Computed values

compound; symmetry; system; method; result
Ba2Bi2O2Te3; C2/m; -; DFT (PBEsol); frequency of the lowest Γ-point optical mode (negative values denote imaginary frequencies) 48.14 cm⁻¹
Rh4Pd; -; (001) slab, about 14 Å thick ({110} on the underlying cubic axes), with Ir for the outermost Rh; HSE06 hybrid DFT; electronic DOS in a window of about ±0.2 eV centered on the Fermi energy 1.018 states/eV per atom
trigonal MgYNi2Ga2(11-20); P-3m1; 8.3 Å film; r2SCAN meta-GGA; surface formation energy 1.5 J/m^2
monoclinic Ni3AgSn2Sb(010); Cm; 4.1 Å film; r2SCAN meta-GGA; WF 4.4 eV
tetragonal TiTa2Fe3; P4/mmm; Cu at the Fe position (Cu_Fe) (14-fold site), 1 in 12; MACE-MPA-0 (machine-learned potential); ΔE_sub 0.9 eV
hexagonal Ti4C2SbP(11-20); P-6m2; 6.3 Å film; r2SCAN meta-GGA; surface formation energy 2.0 J/m^2
hexagonal FrYO2; P63/mmc; -; DFT (PBEsol); "single-crystal elastic constant C13 34.46 GPa; single-crystal elastic constant C33 150.9 GPa; single-crystal elastic constant C44 21.05 GPa; isotropic Poisson ratio (VRH) 0.291; longitudinal sound speed in the polycrystalline material 4.318 km/s; shear sound speed (polycrystalline) 2.346 km/s"
orthorhombic CdHg2STe2; Imm2; Ga at the Hg position (Ga_Hg) (next to 4 Te), 1 in 10; r2SCAN meta-GGA; "lattice parameter a 4.475 Å; unit-cell edge length b 4.521 Å; c-axis lattice parameter 18.89 Å; mean distance between the dopant and its 4 nearest neighbours 2.663 Å; ΔV_atom/V_atom -0.331 %"
tetragonal MgHg2Zn2Se5(100); I-4m2; 4.2 Å film; HSE06 hybrid DFT; ionization potential 6.1 eV
monoclinic Na3SbCo2O6(010); C2/m; 9.1 Å film; PBEsol+DMFT; "maximum long-time d-shell magnetic moment in the paramagnetic phase 2.881 μB; largest equal-time local magnetic moment of any d shell 2.902 μB"
La6TaO12; R-3; -; r2SCAN meta-GGA; "lattice parameter a 10.33 Å; c-axis lattice parameter 9.917 Å"
tetragonal tantalum(IV) sulfide (TaS2); P42/mnm; -; MS2; electronic DOS in a window of about ±0.4 eV centered on the Fermi energy 0.483 states/eV per atom
Cd2HgS2Te; I-4m2; (100) surface, 10.8 Å film; sX-LDA; theoretical E_g (direct) 1.207 eV
Ag2Au2AsF; Fdd2; -; DFT (PBEsol); "lattice parameter a 8.638 Å; unit-cell edge length b 14.30 Å; c-axis lattice parameter 6.944 Å; crystal density 10.89 g/cc; mean nearest-neighbour distance 2.372 Å; separation of the closest pair of atoms 2.335 Å"
triclinic Zr2Mo2C3; P-1; B at the C position (B_C) (next to 3 Mo and 3 Zr), 1 in 15; r2SCAN meta-GGA; "lattice parameter a 3.217 Å; unit-cell edge length b 5.478 Å; c-axis lattice parameter 5.733 Å; mean distance between the dopant and its 6 nearest neighbours 2.262 Å; ΔV_atom/V_atom 0.467 %"
MnIr2Co; I-4m2; -; MACE-MPA-0 (machine-learned potential); K_0 253 GPa